Computed values

compound  symmetry  method  remark  energy of mixing ΔE_mix (reference states: GeSi2 and SnSi2, both in space group C2/m) [meV per atom]
SnGeSi4  P-1  r2SCAN  doubtful: it includes the strain energy of another functional's geometry  4.004